Computed values

crystal & space group & theory & remark & result \\
\hline
intermetallic Co$_2$NbGa & Fm$\bar{3}$m, cubic & r²SCAN & metallic, and in good metals electrons carry most of the heat & electronic thermal conductivity by Wiedemann Franz at 300 K (PBEsol) 18 W/(m K); bulk over shear modulus 2.07; longitudinal sound speed 6.15 km/s; transverse sound speed 3.33 km/s; mean sound speed 3.72 km/s; Debye temperature 471 K; minimum lattice thermal conductivity 1.3 W/(m K) \\
hafnium nitride (Hf$_2$N) & P$\bar{3}$m1, trigonal & r²SCAN & metallic, and in good metals electrons carry most of the heat & electronic thermal conductivity by Wiedemann Franz at 300 K 18 W/(m K); bulk over shear modulus 1.69; longitudinal sound speed 5.05 km/s; transverse sound speed 2.90 km/s; mean sound speed 3.23 km/s; Debye temperature 385 K; minimum lattice thermal conductivity 0.97 W/(m K) \\
neodymium nickel silicide (NdNiSi$_2$) & Cmcm, orthorhombic & r²SCAN & metallic, and in good metals electrons carry most of the heat & electronic thermal conductivity by Wiedemann Franz at 300 K 36 W/(m K); bulk over shear modulus 1.67; longitudinal sound speed 5.94 km/s; transverse sound speed 3.43 km/s; mean sound speed 3.80 km/s; Debye temperature 439 K; minimum lattice thermal conductivity 1.1 W/(m K) \\
terbium cobalt silicide (TbCoSi$_2$) & Cmcm, orthorhombic & r²SCAN & metallic, and in good metals electrons carry most of the heat & electronic thermal conductivity by Wiedemann Franz at 300 K 29 W/(m K); bulk over shear modulus 2.00; longitudinal sound speed 5.63 km/s; transverse sound speed 3.08 km/s; mean sound speed 3.43 km/s; Debye temperature 405 K; minimum lattice thermal conductivity 1.0 W/(m K) \\
intermetallic TaMo$_2$ & Cmcm, orthorhombic & r²SCAN & metallic, and in good metals electrons carry most of the heat & electronic thermal conductivity by Wiedemann Franz at 300 K 130 W/(m K); bulk over shear modulus 2.23; longitudinal sound speed 5.64 km/s; transverse sound speed 2.99 km/s; mean sound speed 3.34 km/s; Debye temperature 392 K; minimum lattice thermal conductivity 1.0 W/(m K) \\
holmium rhodium silicide (Ho$_2$RhSi$_3$) & P6$_3$/mmc, hexagonal & r²SCAN & metallic, and in good metals electrons carry most of the heat & electronic thermal conductivity by Wiedemann Franz at 300 K 22 W/(m K); bulk over shear modulus 1.48; longitudinal sound speed 5.37 km/s; transverse sound speed 3.20 km/s; mean sound speed 3.54 km/s; Debye temperature 397 K; minimum lattice thermal conductivity 0.93 W/(m K) \\
intermetallic Tb$_4$CoCd & F$\bar{4}$3m, cubic & r²SCAN & metallic, and in good metals electrons carry most of the heat & electronic thermal conductivity by Wiedemann Franz at 300 K 4.6 W/(m K); bulk over shear modulus 2.24; longitudinal sound speed 3.27 km/s; transverse sound speed 1.73 km/s; mean sound speed 1.94 km/s; Debye temperature 197 K; minimum lattice thermal conductivity 0.44 W/(m K) \\
Sr3Si5 & P-62m & r²SCAN & metallic, and in good metals electrons carry most of the heat & electronic thermal conductivity by Wiedemann Franz at 300 K 8.8 W/(m K); bulk over shear modulus 1.31; longitudinal sound speed 5.50 km/s; transverse sound speed 3.38 km/s; mean sound speed 3.73 km/s; Debye temperature 378 K; minimum lattice thermal conductivity 0.79 W/(m K) \\
intermetallic Ti$_4$WZn$_3$ & P4/mmm, tetragonal & r²SCAN & metallic, and in good metals electrons carry most of the heat & electronic thermal conductivity by Wiedemann Franz at 300 K 19 W/(m K); bulk over shear modulus 2.13; longitudinal sound speed 5.29 km/s; transverse sound speed 2.84 km/s; mean sound speed 3.17 km/s; Debye temperature 378 K; minimum lattice thermal conductivity 0.98 W/(m K) \\
zirconium zinc oxide (Zr$_4$Zn$_2$O) & C2/m, monoclinic & r²SCAN & metallic, and in good metals electrons carry most of the heat & electronic thermal conductivity by Wiedemann Franz at 300 K 8.7 W/(m K); bulk over shear modulus 1.83; longitudinal sound speed 5.72 km/s; transverse sound speed 3.22 km/s; mean sound speed 3.58 km/s; Debye temperature 410 K; minimum lattice thermal conductivity 1.0 W/(m K) \\
YCoAl2 & Cmcm & r²SCAN & metallic, and in good metals electrons carry most of the heat & electronic thermal conductivity by Wiedemann Franz at 300 K 20 W/(m K); bulk over shear modulus 1.85; longitudinal sound speed 5.88 km/s; transverse sound speed 3.30 km/s; mean sound speed 3.67 km/s; Debye temperature 420 K; minimum lattice thermal conductivity 1.0 W/(m K) \\
palladium indium sulfide (Pd$_8$In$_2$S) & P4/mmm, tetragonal & r²SCAN & metallic, and in good metals electrons carry most of the heat & electronic thermal conductivity by Wiedemann Franz at 300 K 27 W/(m K); bulk over shear modulus 3.21; longitudinal sound speed 4.59 km/s; transverse sound speed 2.15 km/s; mean sound speed 2.43 km/s; Debye temperature 288 K; minimum lattice thermal conductivity 0.79 W/(m K) \\
LaMg3Al8 & P3m1 & r²SCAN & metallic, and in good metals electrons carry most of the heat & electronic thermal conductivity by Wiedemann Franz at 300 K 33 W/(m K); bulk over shear modulus 2.09; longitudinal sound speed 6.06 km/s; transverse sound speed 3.28 km/s; mean sound speed 3.66 km/s; Debye temperature 405 K; minimum lattice thermal conductivity 0.97 W/(m K) \\
strontium palladium boride (SrPd$_4$B) & Pnma, orthorhombic & r²SCAN & metallic, and in good metals electrons carry most of the heat & electronic thermal conductivity by Wiedemann Franz at 300 K 38 W/(m K); bulk over shear modulus 2.65; longitudinal sound speed 4.47 km/s; transverse sound speed 2.24 km/s; mean sound speed 2.51 km/s; Debye temperature 293 K; minimum lattice thermal conductivity 0.76 W/(m K) \\
intermetallic Sc$_3$ZnGa$_2$ & P4/mmm, tetragonal & r²SCAN & metallic, and in good metals electrons carry most of the heat & electronic thermal conductivity by Wiedemann Franz at 300 K 30 W/(m K); bulk over shear modulus 1.76; longitudinal sound speed 5.41 km/s; transverse sound speed 3.08 km/s; mean sound speed 3.42 km/s; Debye temperature 385 K; minimum lattice thermal conductivity 0.92 W/(m K) \\
niobium selenide (Nb$_2$Se) & C2/m, monoclinic & r²SCAN & metallic, and in good metals electrons carry most of the heat & electronic thermal conductivity by Wiedemann Franz at 300 K 6.7 W/(m K); bulk over shear modulus 2.16; longitudinal sound speed 5.15 km/s; transverse sound speed 2.75 km/s; mean sound speed 3.08 km/s; Debye temperature 345 K; minimum lattice thermal conductivity 0.84 W/(m K) \\
MoSn2 & I4/mcm & r²SCAN & metallic, and in good metals electrons carry most of the heat & electronic thermal conductivity by Wiedemann Franz at 300 K 30 W/(m K); bulk over shear modulus 1.51; longitudinal sound speed 5.19 km/s; transverse sound speed 3.07 km/s; mean sound speed 3.40 km/s; Debye temperature 369 K; minimum lattice thermal conductivity 0.83 W/(m K) \\
La2CuGaAl6 & P4mm & r²SCAN & metallic, and in good metals electrons carry most of the heat & electronic thermal conductivity by Wiedemann Franz at 300 K 20 W/(m K); bulk over shear modulus 1.53; longitudinal sound speed 5.65 km/s; transverse sound speed 3.34 km/s; mean sound speed 3.70 km/s; Debye temperature 405 K; minimum lattice thermal conductivity 0.93 W/(m K) \\
nickel boride (NiB) & Pnma, orthorhombic & r²SCAN & metallic, and in good metals electrons carry most of the heat & electronic thermal conductivity by Wiedemann Franz at 300 K 49 W/(m K); bulk over shear modulus 2.25; longitudinal sound speed 7.75 km/s; transverse sound speed 4.10 km/s; mean sound speed 4.58 km/s; Debye temperature 684 K; minimum lattice thermal conductivity 2.2 W/(m K) \\
NaCl-type ScAs & - & r²SCAN & metallic, and in good metals electrons carry most of the heat & electronic thermal conductivity by Wiedemann Franz at 300 K 41 W/(m K); bulk over shear modulus 1.50; longitudinal sound speed 5.99 km/s; transverse sound speed 3.56 km/s; mean sound speed 3.94 km/s; Debye temperature 428 K; minimum lattice thermal conductivity 0.97 W/(m K) \\
zirconium germanide (ZrGe$_2$) & Cmcm, orthorhombic & r²SCAN & metallic, and in good metals electrons carry most of the heat & electronic thermal conductivity by Wiedemann Franz at 300 K 27 W/(m K); bulk over shear modulus 1.49; longitudinal sound speed 5.56 km/s; transverse sound speed 3.31 km/s; mean sound speed 3.67 km/s; Debye temperature 415 K; minimum lattice thermal conductivity 0.98 W/(m K) \\
intermetallic SrZn$_2$Al$_2$ & I4/mmm, tetragonal & r²SCAN & metallic, and in good metals electrons carry most of the heat & electronic thermal conductivity by Wiedemann Franz at 300 K 69 W/(m K); bulk over shear modulus 1.38; longitudinal sound speed 5.26 km/s; transverse sound speed 3.20 km/s; mean sound speed 3.53 km/s; Debye temperature 385 K; minimum lattice thermal conductivity 0.87 W/(m K) \\
A15 Mo$_3$Os & - & r²SCAN & metallic, and in good metals electrons carry most of the heat & electronic thermal conductivity by Wiedemann Franz at 300 K 11 W/(m K); bulk over shear modulus 2.39; longitudinal sound speed 6.07 km/s; transverse sound speed 3.14 km/s; mean sound speed 3.52 km/s; Debye temperature 422 K; minimum lattice thermal conductivity 1.1 W/(m K) \\
intermetallic Nb$_3$Cu$_2$ & I4/mmm, tetragonal & r²SCAN & metallic, and in good metals electrons carry most of the heat & electronic thermal conductivity by Wiedemann Franz at 300 K 34 W/(m K); bulk over shear modulus 2.88; longitudinal sound speed 5.40 km/s; transverse sound speed 2.63 km/s; mean sound speed 2.96 km/s; Debye temperature 352 K; minimum lattice thermal conductivity 0.95 W/(m K) \\